First-principles data

ZnO, yttrium atom occupying a zinc lattice site, q = +1, without phonon-carrier scattering, orientational average by HSE06 (partly with r2SCAN force constants) + T-matrix and Boltzmann transport (remark: the same calculation in r2SCAN missed its lab check on dopants that give free carriers; the defect's scattering is probably a little low) => kL (300 K, defect conc. 1e17 cm⁻³) 54.1 W/m-K, κ_lat(300 K) at a defect concentration of 1×10¹⁸ cm⁻³ 53.4 W/m-K, lattice heat conductivity for 1 × 10¹⁹ defects per cubic centimeter at room temperature 49.4 W/m-K, κL at room temperature with 1 × 10²⁰ defects/cm³ 35.8 W/m-K, phonon thermal conductivity at room temperature and a defect density of 1 × 10²¹ cm⁻³ 16.2 W/m-K
bare Cu(111) surface, reaction [C2H5O]* + Hf(NMe2)4 → NMe2* + [C2H5O]Hf(NMe2)3 (Hf(NMe2)4 = tetrakis(dimethylamido)hafnium) at a full inhibitor layer of ethanol (bound by EtOH → C2H5O* + ½ H2; 4.7 per nm²), 1.48 nm² supercell by optB88-vdW//r2SCAN+rVV10 (remark: not checked against measurements; from a constrained structure, not a true saddle) => ETS − E(separated reactants) -0.29 eV, transition-state energy relative to the adsorbed state 0.53 eV
isolated neutral Cr–Fe diatomic system, spin treatment: unrestricted, state: lowest found by scalar-relativistic r2SCAN => ⟨S²⟩ value at R = 1.1 Å 2.01, ⟨S²⟩ value at R = 1.2 Å 2.02, ⟨S²⟩ value at R = 1.3 Å 2.18, ⟨S²⟩ value at R = 1.4 Å 2.16, ⟨S²⟩ value at R = 1.5 Å 2.17, ⟨S²⟩ value at R = 1.6 Å 2.27
amorphous SiO2 with 4.1 OH per nm², full inhibitor layer of hexamethyldisilazane (bound by SiMe3(NHSiMe3) + H* → SiC3H9* + SiC3H11N), 1.45 nm² cell, 2.8 molecules per nm² by r2SCAN+rVV10 (remark: one patch of a glass that a learned potential made; the slab has a lower form) => maximum gap diameter in the layer after loss of its most weakly bound molecule 5.1 Å, fractional coverage based on van der Waals radii 0.79, widest opening diameter 3.2 Å, mean molecular height above the surface, measured to the topmost atom 3.1 Å
Si-terminated (112) slab of tetragonal MoSi₂ with Ta substituted at one Si site 0.5 Å below the surface by BEEF-vdW on rescaled rev-vdW-DF2 geometries (remark: the same calculation in rev-vdW-DF2 missed its lab check on pure metals) => E_sub (Ta replacing Si, solid Ta and Si as references) 1.21 eV, segregation energy relative to the equivalent site 4.4 Å below the surface (negative if this site is favored) -0.39 eV
gas-phase ion-pair formation e⁻ + c-C5F8 → C5F7⁺ (SMILES F[C]1C(F)=C(F)C(F)(F)C1(F)F) + F⁻ + e⁻, parent molecule: octafluorocyclopentene by B2GP-PLYP-D3(BJ)//ωB97X-D3(BJ) (remark: not checked against measurements) => thermochemical reaction threshold ΔE(0 K) 9.69 eV
H at the Ru(0001)/TiN(001) coincidence interface, 1 solute per 1.01 nm², 16:11 surface unit cell match, twist angle 4.3°, TiN strain 3.1% and -0.2% by RPBE (remark: the same calculation in r2SCAN missed its lab check; an idealized interface, with no sites tried inside the TiN) => Rice-Wang embrittlement energy per solute atom, signed negative for embrittlers and positive for cohesion enhancers, solute ending up on the Ru fracture surface -0.76 eV
free-standing HfO₂ slab (parent phase: polar orthorhombic Pca21, orientation: (111), cation layers: 5), polar axis [001], HF-covered surfaces (4 HF/45 Å² each) by r2SCAN+rVV10 (remark: not checked against measurements) => mean M–(μ_4-O) bond distance on the face with negative bound charge 2.17 Å, mean QTAIM charge of O coordinated by 4 cations at the negative-polarization surface -1.33 e, mean Bader charge of H2O bound to no cations (at the polarization's negative face) 0.07 e, average cation–H₂O bond length for 1-fold coordinated H₂O on the negative polar surface 2.12 Å, average Bader charge qB of H₂O attached to 1 cation on the negatively polarised face 0.05 e
amorphous SiBCN with 8% H (modelled as Si28B24N54C8H10), one Ar atom, at one cell's bottleneck, in a ring of 5 Si, 4 B, 1 C and 8 N atoms, centred 1.71 Å from the nearest atom of the undisturbed glass, closest contact Ar to H 1.91 Å by rev-vdW-DF2 on r2SCAN+rVV10 geometries (remark: not checked against measurements; the glass is a bond-switching model) => gas permeation barrier, taken as the maximum insertion energy along the easiest path through the glass with respect to the free gas 0.80 eV, percolation barrier for diffusion through the glass, measured from the deepest site 1.07 eV
H⁺ fragment ion production via e⁻ + NiHI → NiI + H⁺ + 2e⁻ in the gas phase by r2SCAN-D4//ωB97X-D3(BJ) (remark: not checked against measurements; an electronic state is unsure) => thermochemical reaction threshold ΔE(0 K) 16.18 eV
hydrogenated a-SiC containing 42 atom % H (Si₄₀C₄₄H₆₀ supercell), reaction Si-CH3 + H2 → Si-H + CH4 of one molecule with one Si-CH3 bond, lowest of all such bonds tested by r2SCAN+rVV10 (remark: barely checked against measurements; the glass is a bond-switching model; probably about 0.2 eV too low, to judge by coupled cluster on molecules) => transition-state energy relative to the gas-phase molecule and pristine glass 2.58 eV
(100)-oriented Si slab with a 2×1 reconstruction and every dimer atom singly terminated by Br, one impact of a neutral 50 eV Ar atom, incident along the normal, aimed at a point 0.1 Å from the highest atom, which is Br, on a line that passes 0.10 Å from Br 2.1 Å above the top and 0.70 Å from Si at the top, slab at 0 K by r2SCAN molecular dynamics (remark: one trajectory, not a mean) => end-of-run kinetic energy of the non-escaping atoms at t = 607 fs 9.77 eV, ΔPE at the last time step (607 fs) 16.38 eV, dissipated energy E_diss from damping that mimics the surrounding solid (end of run, 607 fs) 15.82 eV
isolated neutral Kr–Ag diatomic system, projectile: Kr, target: Ag at rest, energy: lab frame, scattering: classical, potential: repulsive part, state: lowest found by scalar-relativistic r2SCAN (remark: not checked against measurements) => nuclear stopping cross-section Sn(E) at E = 178 eV 415 eV Å², nuclear stopping cross-section Sn(E) at E = 533 eV 798 eV Å², nuclear stopping cross-section Sn(E) at E = 1777 eV 1500 eV Å², nuclear stopping cross-section Sn(E) at E = 5331 eV 2340 eV Å²
gaseous AlH2(SMe), name: dihydrido(methanethiolato)aluminium by ωB97M-V//ωB97X-D3(BJ) (remark: not checked against measurements) => vertical ionization potential 9.44 eV, adiabatic ionisation potential (AIP) 9.00 eV, adiabatic electron affinity 0.28 eV, E(neutral) − E(anion) at the anion's equilibrium geometry 1.09 eV
Br atom transfer from adsorbed WBr₄ to the Si-terminated (112) surface of tetragonal WSi₂, leaving WBr₃* by r2SCAN+rVV10//rev-vdW-DF2 (remark: this method puts whole depositions too far uphill; the surface itself rearranges) => ΔrE for separately adsorbed species -2.39 eV
gaseous SbH2(SMe), name: dihydrido(methanethiolato)antimony by binary-encounter-Bethe (BEB) theory on Hartree-Fock orbitals with an ωB97M-V threshold (remark: not checked against measurements) => electron collisional ionisation rate coefficient in a Maxwellian plasma with kT_e = 2 eV 6.3e-16 m³/s, electron collisional ionisation rate coefficient in a Maxwellian plasma with kT_e = 3 eV 4.3e-15 m³/s, electron collisional ionisation rate coefficient in a Maxwellian plasma with kT_e = 5 eV 2.3e-14 m³/s, electron collisional ionisation rate coefficient in a Maxwellian plasma with kT_e = 10 eV 1e-13 m³/s
Al₂O₃(0001) (α phase, clean surface), surface Al atom (bonded to 6 O; 0.7 Å below the adsorbate-free surface's top heavy atom) beside the adsorbed product of the step Hf(NEtMe)4 → Hf(NEtMe)3* + NEtMe*, θ = 0.73 nm⁻² by r2SCAN ΔSCF on r2SCAN+rVV10 geometries (remark: its lab check passed, but had no case like this; the product may have lower forms) => Al 2p3/2 binding energy shift relative to the substrate peak -0.12 eV, initial-state Al 2p3/2 chemical shift referenced to the substrate signal -0.18 eV, Al 2p3/2 XPS shift due to final-state effects, measured from the substrate's own peak 0.06 eV
HfO₂/SiO₂/(110) Si heterostructure, Hf atom (bonded to 6 O at 1.94 to 2.21 Å; 0.4 Å into the amorphous SiO2 from the SiO2/HfO2 interface nearest the channel's upper face) in a stack by HSE06 (remark: one small model of the interface) => ground-state intrinsic atomic orbital charge q_IAO of Hf 1.65 e
thermally activated (plasma-free) ALD of NiSi on NiSi(111) exposing both Ni and Si, exposures in the order Ni(CH₂CHCH₂)₂, SiHCl₃, H₂, doses: 10 Pa for 2 s then 100 Pa for 10 s then 100 Pa for 10 s, with 5 s purges by a mean-field microkinetic model on RPBE//rev-vdW-DF2 (worse than guessing on published processes) (remark: this model missed its lab check; growth from the precursor alone may be false; the model has no sink for the precursor's carbon, so any that stays limits growth; no growth of NiSi, with solid C favoured; that may be false, as this functional puts deposition too far uphill; not yet steady) => net areal density of Ni atoms added per cycle at 200 °C 0.011 atoms/nm², net areal density of Si atoms added per cycle at 200 °C 0.00 atoms/nm²
bare Mo(110) surface, tetrakis(dimethylamido)molybdenum adsorbed on a full inhibitor layer of (dimethylamino)trimethylsilane (bound by SiMe3(NMe2) → SiC5H14N* + ½ H2; 2.0 per nm²), 1.54 nm² supercell by r2SCAN+rVV10 => shortest N–H distance between the molecule and an inhibitor (N in the molecule, H in the inhibitor) 2.46 Å, precursor Mo height relative to the top of the undisturbed layer (highest heavy atom) 2.6 Å, total Bader charge of the adsorbed molecule 0.07 e
vacancy on an inner site of S in free-standing monolayer TiS3 by rev-vdW-DF2 (remark: such values missed their lab check) => (2+/+) charge transition level above the VBM -0.60 eV, (2+/+) charge transition level below the CBM 0.90 eV, vacuum-aligned ε(+2/+1) -6.18 eV
lone palladium atom on a free-standing one-layer 1T-PtSe₂ membrane with one missing Se atom in the top face by rev-vdW-DF2 on r2SCAN+rVV10 geometries (remark: the same calculation in r2SCAN+rVV10 missed its lab check) => Eb at the lowest-energy site, relative to the free atom (positive = bound) 4.32 eV, transition-state energy for penetration relative to the free atom -1.33 eV, energy at the global minimum site vs. adatom on the pristine sheet -1.89 eV, transition-state energy of through-layer migration, adatom on the pristine layer as reference 1.11 eV
initially bare Pd(110), after adsorbing 14.0 Cl per nm², reaction HCl(g) → Cl(surface) + 1/2 H2(g), 0.86 nm² cell by r2SCAN+rVV10 (remark: this method missed its lab check; a rebuilt layer, which a real surface needn't reach; its electronic state is in doubt; r2SCAN+rVV10's magnetism here may be an artefact) => average reaction energy from zero to this coverage -0.52 eV
decomposition of adsorbed Mo(C₆H₆)(NH₃) to adsorbed Mo(C₆H₆) and NH₃ over the Mo/N-terminated (001) surface of β-Mo₂N by rev-vdW-DF2 (remark: this method missed its lab check; close to its periodic image, so may depend on the cell's size) => activation energy from the adsorbed reactant 0.68 eV
H in place of one Si atom 4.4 Å below the Si-terminated C54-TiSi2(111) surface, axes a < b < c, H sits at the side of the vacancy, whose formation is included by BEEF-vdW on rescaled rev-vdW-DF2 geometries (remark: the same calculation in rev-vdW-DF2 missed its lab check on pure metals; the clean surface is partly reconstructed) => substitution energy (H taken from gaseous ½ H2, Si returned to solid Si) 2.09 eV
Al,Ge-codoped polar orthorhombic (Pca2_1) HfO₂ with Al on 12.5% and Ge on 6.25% of the cation sites and compensating vacancies on 3.12% of the O sites, zero stress, single Hf₂₆Al₄Ge₂O₆₂ SQS, lowest-energy unconstrained switching path found, 32 f.u. reversed by HSE06 on r2SCAN+rVV10 geometries (remark: not checked against measurements; the polar phase is strongly distorted) => transition-state energy for polarization switching, relative to the initial polar state 23.1 meV per formula unit
gas-phase dissociative ionization e⁻ + HfCl4(py) → HfCl3(py) + Cl⁺ + 2 e⁻, py: pyridine by PBE0-D3(BJ)//ωB97X-D3(BJ) (remark: not checked against measurements) => thermochemical reaction threshold ΔE(0 K) 17.52 eV
gas-phase reaction Rh(acac)(cod) → Rh(cyclo[CH2CH2CHCHCH2CHCHCH])(acac) + H, acac: acetylacetonate, cod: 1,5-cyclooctadiene by a collision-limit estimate on PBE0-D3(BJ) with Lindemann falloff (remark: not checked against measurements) => log10 of the upper limit to the rate constant in s⁻¹ at 300 °C in 100 Pa of N₂ -15.0
amorphous indium zinc oxide with an atomic In:Zn ratio of 1:1, O atom (bonded to 2 In and 2 Zn; 2.92 Å from the defect) at an O vacancy (charge +2; the missing O was bonded to 3 In and 1 Zn; nearest metals Zn at 2.1 Å, In at 2.4 Å, In at 2.6 Å, In at 2.7 Å and Zn at 2.8 Å) by r2SCAN (remark: such values missed their lab check; a learned potential made the glass) => ¹⁷O QCC (C_Q) -1.67 MHz, ηQ 0.85
a-In–Ga–Zn–O with cation ratio In:Ga:Zn = 1:2:1, Ga atom (bonded to 4 O; 2.63 Å from the defect) at interstitial H (charge -1; as a hydroxyl; nearest metals Ga at 2.3 Å, In at 2.5 Å, Ga at 2.6 Å, In at 2.8 Å and Ga at 2.9 Å) by r2SCAN (remark: such values missed their lab check; a learned potential made the glass; it may ionize in a larger cell; metals trap two of the electrons, and in HSE06 such forms are almost never as stable as charge +1; includes a lasting rearrangement of the glass) => NQCC C_Q for Ga-71 -16.3 MHz, ηQ 0.73
m-ZrO₂, nitrogen interstitial, charge +2, spin 1/2, about C1 symmetry, nucleus: Zr with 7 O at 2.02 to 2.26 Å and 1 N at 2.61 Å, 2.61 Å from the atom with the most spin by r2SCAN on HSE06 geometries => CQ(⁹¹Zr) 39.1 MHz, spin density integrated over the atom's Voronoi cell 0.002 electrons
L21 Ni₂TaAl, r2SCAN-relaxed structure by r2SCAN (remark: the lattice has imaginary phonons at 295 K in one or more functionals) => G/A (ballistic) across (001) 0.586 ×10¹⁵ S/m², G/A (ballistic) across (110) 0.621 ×10¹⁵ S/m², G/A (ballistic) across (111) 0.653 ×10¹⁵ S/m²